According to r2SCAN, ThCr2Si2-type SmCo2P2 has a largest spin moment within a sphere without 4f moments of 0.90 μB.
According to r2SCAN, ScHf3Ni2 (Pmc21) has a mean Bader charge (Sc) of 1.43 e, a mean Bader charge (Hf) of 1.06 e and a mean Bader charge (Ni) of -2.31 e.
At the r2SCAN level, Ca2Au6Sn3 (P-62m, no. 189) shows a field gradient Vzz (Ca) of 0.83 ×10²¹ V/m², a field gradient's asymmetry (Ca) of 0.00, a quadrupole coupling size (Ca) of 0.822 MHz and a highest NQR line (Ca) of 0.176 MHz.
According to r2SCAN, SrBiRhO6 (P-31c, no. 163) has a volume of 14.9 Å³ per atom.
According to r2SCAN, Fe2TaGe (Fm-3m, no. 225) has a states at Fermi level with spin-orbit coupling of 0.26 per eV per atom.
At the r2SCAN level, Pt2InGe2 (C2/m, no. 12) shows a theoretical band gap with spin-orbit coupling of 0.00 eV.
At the r2SCAN+rVV10 level, La4SiSe2S (P2/m, no. 10) shows a plasma frequency of 3.71 eV, a rms Fermi velocity of 6.05 ×10⁵ m/s, a resistivity times mean free path of 22.6 ×10⁻¹⁶ Ω m², a lowest plasma frequency of 3.50 eV, a highest plasma frequency of 3.95 eV and a resistivity times mean free path along best axis of 20.6 ×10⁻¹⁶ Ω m².
According to r2SCAN, Pd3RhO6 (Cmmm, no. 65) has a resistivity times mean free path along worst axis of 65.9 ×10⁻¹⁶ Ω m².